First-principles data

a free-standing (001) film of 6 cation layers cut from polar orthorhombic (Pca21) HfO2, polar axis c, 1×2 cell, with 2 × (OH⁻ added on the positive face and H⁺ added on the negative face), doped with 2 Lu for Hf and 1 O vacancy per 52 Å² cell, dopants in the middle layers by r2SCAN on r2SCAN+rVV10 geometries (remark: not checked against measurements) → solution energy (taking up bixbyite Lu2O3 and giving off monoclinic HfO2) -0.136 eV per Lu